First-principles data

crystal  symmetry  case  functional  remark  result
CaInGaTe4  No. 82  -  TASK  -  direction-averaged hole mass mh (harmonic mean) 0.505 mₑ
Mg2Cd3Se3S2  Cm  -  r²SCAN  -  ΔHf -1.08 eV per atom
BaSbAs  No. 38  -  LDA  doubtful  density of electronic states g(E) within roughly 0.2 eV on either side of the Fermi level 0.304 states/eV per atom
Zn5S4Te  I-4m2  -  Stillinger-Weber (force field)  -  lowest zone-centre optic mode frequency (negative when imaginary) 52.08 cm^-1
BaCaAg2Sn2  Imm2  -0.75% biaxial strain in the (100) plane  MACE-MPA-0 (machine-learned potential)  without LO-TO splitting  ω_max(Γ) 131 cm^-1
CuHgTlTe3  No. 8  -  PBEsol  -  bulk modulus B0 44 GPa
Hf2Ru6C  No. 225  -  AM05  -  computed bandgap energy 0.00 eV
Ta2GaC MAX phase  No. 194  +1.2% [1-100] uniaxial strain  r²SCAN  -  volume per atom 14.2 Å^3/atom
ordered Ba0.5Sr0.25Ca0.25  No. 35  -  PBEsol  -  lowest zone-centre optic mode frequency (negative when imaginary) 26.77 cm^-1
LuSeH  P-6m2  -  PBEsol  -  ΔHf -1.43 eV per atom
Cd2Mg2SeTe3  No. 156  [1-100], [11-20] shear strain component = +1.5%  PET-OMAD-S (machine-learned potential)  -  ΔE vs. the undeformed cell 0.221 meV atom⁻¹; shearing stress (τ) 0.162 GPa
Au8SF6  R-3  -  TM  -  ΔHf -0.43 eV per atom